Task: estimate the r²SCAN result for La4N3F (Cmmm).
Answer: n(La 5d) per atom summed over filled states 1.6, La 5d-band center vs. EF (occupied states) -2.47 eV, n(La 4f) per atom summed over filled states 0.2, La 4f-band center vs. EF (occupied states) -2.39 eV, n(N 2p) per atom summed over filled states 3.9 and N 2p-band center vs. EF (occupied states) -2.86 eV

Task: estimate the r²SCAN+rVV10 result for Sb5Se (Imm2).
Answer: n(Sb 5s) per atom summed over filled states 1.8, Sb 5s-band center vs. EF (occupied states) -9.44 eV, n(Sb 5p) per atom summed over filled states 3.1, Sb 5p-band center vs. EF (occupied states) -3.56 eV, n(Se 4p) per atom summed over filled states 4.4 and Se 4p-band center vs. EF (occupied states) -3.70 eV

Task: estimate the r²SCAN result for Pt5Ge2 (P4/mmm).
Answer: n(Pt 5d) per atom summed over filled states 9.0, Pt 5d-band center vs. EF (occupied states) -3.55 eV, n(Ge 4s) per atom summed over filled states 1.5, Ge 4s-band center vs. EF (occupied states) -9.73 eV, n(Ge 4p) per atom summed over filled states 2.7 and Ge 4p-band center vs. EF (occupied states) -5.14 eV

Task: estimate the r²SCAN result for CaCo4Sn6 (I-42m).
Answer: n(Co 3d) per atom summed over filled states 8.1, Co 3d-band center vs. EF (occupied states) -1.77 eV, n(Sn 5s) per atom summed over filled states 1.5, Sn 5s-band center vs. EF (occupied states) -7.85 eV, n(Sn 5p) per atom summed over filled states 2.8 and Sn 5p-band center vs. EF (occupied states) -3.66 eV

Q: What does r²SCAN+U give for KPuF6 (P-31c)?
A: The n(K 3p) per atom summed over filled states is 6.0, the band center ε_3p − E_VBM of occupied K states is -9.59 eV, the n(Pu 6d) per atom summed over filled states is 1.2, the band center ε_6d − E_VBM of occupied Pu states is -2.88 eV, the n(Pu 5f) per atom summed over filled states is 4.4 and the band center ε_5f − E_VBM of occupied Pu states is -1.47 eV.

Task: estimate the r²SCAN result for Ca3TeO4Br2 (Amm2).
Answer: n(O 2p) per atom summed over filled states 5.2 and band center ε_2p − E_VBM of occupied O states -2.05 eV

Task: estimate the r²SCAN result for CrMn2B4 (Immm).
Answer: n(Cr 3d) per atom summed over filled states 5.1, Cr 3d-band center vs. EF (occupied states) -2.89 eV, n(Mn 3d) per atom summed over filled states 5.7, Mn 3d-band center vs. EF (occupied states) -2.76 eV, n(B 2p) per atom summed over filled states 2.6 and B 2p-band center vs. EF (occupied states) -5.65 eV

Q: What does r²SCAN+rVV10 give for PtTe (P42/mmc)?
A: The n(Pt 5d) per atom summed over filled states is 9.0, the Pt 5d-band center vs. EF (occupied states) is -2.75 eV, the n(Te 5s) per atom summed over filled states is 1.8, the Te 5s-band center vs. EF (occupied states) is -12.07 eV, the n(Te 5p) per atom summed over filled states is 4.1 and the Te 5p-band center vs. EF (occupied states) is -3.77 eV.

Q: What does r²SCAN give for LaYMgIn (F-43m)?
A: The n(In 5s) per atom summed over filled states is 1.2, the In 5s-band center vs. EF (occupied states) is -5.54 eV, the n(In 5p) per atom summed over filled states is 2.6 and the In 5p-band center vs. EF (occupied states) is -1.62 eV.

Q: What does r²SCAN give for Y2IrGa6 (C2/m)?
A: The n(Ga 4p) per atom summed over filled states is 2.1 and the Ga 4p-band center vs. EF (occupied states) is -3.53 eV.

Q: What does r²SCAN give for Ba2Al2Ge3 (C2/m)?
A: The n(Ba 5p) per atom summed over filled states is 5.9, the Ba 5p-band center vs. EF (occupied states) is -13.56 eV, the n(Al 3p) per atom summed over filled states is 2.0, the Al 3p-band center vs. EF (occupied states) is -3.80 eV, the n(Ge 4s) per atom summed over filled states is 1.5 and the Ge 4s-band center vs. EF (occupied states) is -7.93 eV.

Q: What does r²SCAN+U give for PbPuV2O8 (C2/m)?
A: The n(Pb 6s) per atom summed over filled states is 1.9, the band center ε_6s − E_VBM of occupied Pb states is -5.40 eV, the n(Pb 6p) per atom summed over filled states is 0.7, the band center ε_6p − E_VBM of occupied Pb states is -3.60 eV, the n(Pu 6d) per atom summed over filled states is 1.3 and the band center ε_6d − E_VBM of occupied Pu states is -3.75 eV.

Q: What does r²SCAN+rVV10 give for NpO2(NO3)2·3H2O (P-1)?
A: The n(Np 6d) per atom summed over filled states is 1.6, the band center ε_6d − E_VBM of occupied Np states is -4.33 eV, the n(Np 5f) per atom summed over filled states is 3.7, the band center ε_5f − E_VBM of occupied Np states is -2.04 eV, the n(N 2p) per atom summed over filled states is 1.8 and the band center ε_2p − E_VBM of occupied N states is -8.50 eV.

Task: estimate the r²SCAN result for Ag2IrO5 (C2/c).
Answer: n(Ag 4d) per atom summed over filled states 9.5, Ag 4d-band center vs. EF (occupied states) -3.18 eV, n(Ir 5d) per atom summed over filled states 6.1, Ir 5d-band center vs. EF (occupied states) -5.21 eV, n(O 2p) per atom summed over filled states 4.8 and O 2p-band center vs. EF (occupied states) -3.79 eV

Task: estimate the r²SCAN+rVV10 result for InGaGeF6 (P3m1).
Answer: n(F 2p) per atom summed over filled states 5.5 and band center ε_2p − E_VBM of occupied F states -4.90 eV

Q: What does r²SCAN+U give for Ni2CoO2(BO3) (Pbam)?
A: The n(Ni 3d) per atom summed over filled states is 8.2, the band center ε_3d − E_VBM of occupied Ni states is -2.96 eV, the n(Co 3d) per atom summed over filled states is 7.1, the band center ε_3d − E_VBM of occupied Co states is -2.82 eV, the n(B 2p) per atom summed over filled states is 1.0 and the band center ε_2p − E_VBM of occupied B states is -6.07 eV.

Q: What does r²SCAN+rVV10 give for La3GaN (Imma)?
A: The n(La 5d) per atom summed over filled states is 1.9, the La 5d-band center vs. EF (occupied states) is -1.73 eV, the n(La 4f) per atom summed over filled states is 0.2, the La 4f-band center vs. EF (occupied states) is -1.95 eV, the n(Ga 4s) per atom summed over filled states is 1.3 and the Ga 4s-band center vs. EF (occupied states) is -5.59 eV.

Q: What does r²SCAN give for YAu3Zn3 (R-3)?
A: The n(Y 4d) per atom summed over filled states is 2.4, the Y 4d-band center vs. EF (occupied states) is -2.92 eV, the n(Au 5d) per atom summed over filled states is 9.7, the Au 5d-band center vs. EF (occupied states) is -5.15 eV, the n(Zn 3d) per atom summed over filled states is 10 and the Zn 3d-band center vs. EF (occupied states) is -7.71 eV.

Q: What does r²SCAN+rVV10 give for C22H32N4O4 (P-1)?
A: The n(C 2p) per atom summed over filled states is 2.8, the band center ε_2p − E_VBM of occupied C states is -5.24 eV, the n(H 1s) per atom summed over filled states is 0.6, the band center ε_1s − E_VBM of occupied H states is -6.00 eV, the n(O 2p) per atom summed over filled states is 4.7 and the band center ε_2p − E_VBM of occupied O states is -4.22 eV.

Q: What does r²SCAN+rVV10 give for KIn2AlCl6 (P-3m1)?
A: The n(K 3p) per atom summed over filled states is 6.0, the band center ε_3p − E_VBM of occupied K states is -12.58 eV, the n(In 5s) per atom summed over filled states is 1.9, the band center ε_5s − E_VBM of occupied In states is -1.69 eV, the n(In 5p) per atom summed over filled states is 0.7 and the n(Al 3p) per atom summed over filled states is 1.6.

Q: What does r²SCAN give for Sr2Pt7GaP3 (I-4m2)?
A: The n(P 3p) per atom summed over filled states is 3.8 and the P 3p-band center vs. EF (occupied states) is -4.66 eV.

Task: estimate the r²SCAN+rVV10 result for KAgYBr6 (C2).
Answer: n(K 3p) per atom summed over filled states 6.0, band center ε_3p − E_VBM of occupied K states -12.24 eV, n(Ag 4d) per atom summed over filled states 9.6, band center ε_4d − E_VBM of occupied Ag states -3.21 eV, n(Y 4d) per atom summed over filled states 1.7 and n(Br 4p) per atom summed over filled states 5.5

Task: estimate the r²SCAN+rVV10 result for PbC2O4·2H2O (Pnma).
Answer: n(Pb 6s) per atom summed over filled states 1.9, band center ε_6s − E_VBM of occupied Pb states -5.24 eV, n(Pb 6p) per atom summed over filled states 0.9, band center ε_6p − E_VBM of occupied Pb states -4.22 eV, n(H 1s) per atom summed over filled states 0.4 and band center ε_1s − E_VBM of occupied H states -7.44 eV

Task: estimate the r²SCAN result for TaZn3Ga3 (R-3m).
Answer: n(Ta 5d) per atom summed over filled states 4.8, Ta 5d-band center vs. EF (occupied states) -2.71 eV, n(Zn 3d) per atom summed over filled states 10, Zn 3d-band center vs. EF (occupied states) -7.87 eV, n(Ga 4s) per atom summed over filled states 1.1 and Ga 4s-band center vs. EF (occupied states) -7.26 eV